Calculated properties

We ran DFT-r2SCAN on Y4InSi3 (Pmm2) and found that its electrons per atom (filled shells, Si 3p) is 3.0 and its band centre from the Fermi level (filled shells, Si 3p) is -2.78 eV.
We ran DFT-r2SCAN on Ba7CoCu7O24Sr (R3m, #160) and found that its electrons per atom (filled shells, Ba 5p) is 5.9, its band centre from the Fermi level (filled shells, Ba 5p) is -9.61 eV, its electrons per atom (filled shells, Cu 3d) is 9.0, its band centre from the Fermi level (filled shells, Cu 3d) is -3.23 eV, its electrons per atom (filled shells, Co 3d) is 6.8 and its band centre from the Fermi level (filled shells, Co 3d) is -4.40 eV.
When Ti4CoGa3 (Pmm2) is calculated with DFT-r2SCAN, the electrons per atom (filled shells, Ga 4p) is 2.5 and the band centre from the Fermi level (filled shells, Ga 4p) is -3.02 eV.
We ran DFT-r2SCAN on CoPdIn2 (P4/mmm) and found that its electrons per atom (filled shells, In 5p) is 2.2 and its band centre from the Fermi level (filled shells, In 5p) is -3.97 eV.
We ran DFT-r2SCAN on PuNi3-type Fe3Gd and found that its electrons per atom (filled shells, Gd 5d) is 2.5, its band centre from the Fermi level (filled shells, Gd 5d) is -2.00 eV, its electrons per atom (filled shells, Gd 4f) is 7.0, its band centre from the Fermi level (filled shells, Gd 4f) is -4.64 eV, its electrons per atom (filled shells, Fe 3d) is 6.7 and its band centre from the Fermi level (filled shells, Fe 3d) is -2.33 eV.
We ran r2SCAN+rVV10 on BaSr4Te5 (I4/mmm) and found that its electrons per atom (filled shells, Ba 5p) is 6.0, its band centre from the valence band top (filled shells, Ba 5p) is -12.45 eV, its electrons per atom (filled shells, Te 5s) is 1.8, its band centre from the valence band top (filled shells, Te 5s) is -9.63 eV, its electrons per atom (filled shells, Te 5p) is 5.4 and its band centre from the valence band top (filled shells, Te 5p) is -1.22 eV.
When Fe6NiGe6 (Immm) is calculated with DFT-r2SCAN, the electrons per atom (filled shells, Fe 3d) is 6.8, the band centre from the Fermi level (filled shells, Fe 3d) is -2.94 eV, the electrons per atom (filled shells, Ni 3d) is 9.0, the band centre from the Fermi level (filled shells, Ni 3d) is -1.50 eV, the electrons per atom (filled shells, Ge 4s) is 1.5 and the band centre from the Fermi level (filled shells, Ge 4s) is -9.34 eV.
We ran DFT-r2SCAN on AlGaIr (Pnma, #62) and found that its electrons per atom (filled shells, Al 3p) is 2.0 and its band centre from the Fermi level (filled shells, Al 3p) is -4.41 eV.
We ran r2SCAN+rVV10 on C4H6F4Li2N2O11S4 (P-1, #2) and found that its electrons per atom (filled shells, S 3p) is 1.4, its band centre from the valence band top (filled shells, S 3p) is -6.99 eV, its electrons per atom (filled shells, O 2p) is 4.7, its band centre from the valence band top (filled shells, O 2p) is -3.05 eV, its electrons per atom (filled shells, F 2p) is 5.4 and its band centre from the valence band top (filled shells, F 2p) is -5.10 eV.
We ran DFT-r2SCAN on Al24La4Pt9 (P-1, #2) and found that its electrons per atom (filled shells, La 5d) is 2.6, its band centre from the Fermi level (filled shells, La 5d) is -2.53 eV, its electrons per atom (filled shells, La 4f) is 0.2, its band centre from the Fermi level (filled shells, La 4f) is -2.02 eV, its electrons per atom (filled shells, Pt 5d) is 9.0 and its band centre from the Fermi level (filled shells, Pt 5d) is -4.39 eV.
When Ag2Ba8InPt (P2/m, #10) is calculated with DFT-r2SCAN, the electrons per atom (filled shells, In 5s) is 1.8, the band centre from the Fermi level (filled shells, In 5s) is -5.07 eV, the electrons per atom (filled shells, In 5p) is 3.3 and the band centre from the Fermi level (filled shells, In 5p) is -0.83 eV.
We ran DFT-r2SCAN on GdGeSn (Cmcm, #63) and found that its electrons per atom (filled shells, Gd 5d) is 2.2, its band centre from the Fermi level (filled shells, Gd 5d) is -2.19 eV, its electrons per atom (filled shells, Gd 4f) is 7.0, its band centre from the Fermi level (filled shells, Gd 4f) is -5.28 eV, its electrons per atom (filled shells, Sn 5s) is 1.4 and its band centre from the Fermi level (filled shells, Sn 5s) is -7.11 eV.
We ran DFT-r2SCAN on As2Cu4Mg (P42/mnm, #136) and found that its electrons per atom (filled shells, Cu 3d) is 9.7, its band centre from the Fermi level (filled shells, Cu 3d) is -3.44 eV, its electrons per atom (filled shells, As 4s) is 1.7, its band centre from the Fermi level (filled shells, As 4s) is -12.06 eV, its electrons per atom (filled shells, As 4p) is 4.5 and its band centre from the Fermi level (filled shells, As 4p) is -4.26 eV.
We ran r2SCAN+rVV10 on Br3Cd2Cl4Rb3 (Immm, #71) and found that its electrons per atom (filled shells, Rb 4p) is 6.0, its band centre from the valence band top (filled shells, Rb 4p) is -9.17 eV, its electrons per atom (filled shells, Cd 4d) is 10, its band centre from the valence band top (filled shells, Cd 4d) is -7.02 eV, its electrons per atom (filled shells, Br 4p) is 5.7 and its band centre from the valence band top (filled shells, Br 4p) is -1.17 eV.
We ran r2SCAN+U on V(SO4)2 (P1) and found that its electrons per atom (filled shells, V 3d) is 2.9, its band centre from the valence band top (filled shells, V 3d) is -3.71 eV, its electrons per atom (filled shells, S 3p) is 1.2, its band centre from the valence band top (filled shells, S 3p) is -6.91 eV, its electrons per atom (filled shells, O 2p) is 4.8 and its band centre from the valence band top (filled shells, O 2p) is -3.79 eV.
We ran DFT-r2SCAN on Co2NiSe4 (Fd-3m, #227) and found that its electrons per atom (filled shells, Ni 3d) is 8.8, its band centre from the Fermi level (filled shells, Ni 3d) is -1.74 eV, its electrons per atom (filled shells, Co 3d) is 7.8, its band centre from the Fermi level (filled shells, Co 3d) is -1.79 eV, its electrons per atom (filled shells, Se 4p) is 4.4 and its band centre from the Fermi level (filled shells, Se 4p) is -4.05 eV.